Calculated properties

Formula; Space group; System; Method; Effective mass of electrons [m_0]
LaPb2TaO6; C2/m; +3% biaxial strain in the (001) plane; GGA-PBE; 0.35
MgCd2ZnO4; Pmmm; -; r²SCAN; 0.20
SrSnS3; Pnma; -; PBE+D3(BJ); 0.68
Cu2GaAlO4; P-3m1; +1% uniaxial strain along [11-20]; DFT-LDA; 0.55